Calculated properties

## AgCuHgSnTe4 [I-4, #82]
Boltzmann equation in r²SCAN results
proportion of κ_L due to wave-like phonon tunnelling at room temperature (Boltzmann equation, r2SCAN): 4.60 %
r2SCAN BTE mode-averaged phonon linewidth normalized by frequency at room temperature: 4.13 %

## As2S3(001) surface [Pnma, #62]
r²SCAN+rVV10 results
surface energy: 0.3 J m-2

## potassium protactinium fluoride (K2PaF7) [C2/c, #15]
a fit to the RPA's screening (on r²SCAN's bands) results
inverse screening length: 1.43 Å⁻¹

## platinum thallium arsenide (Pt3TlAs) [P4mm, #99]
DFT (r2SCAN) results
G-modulus: 55 GPa
elastic modulus (E): 145 GPa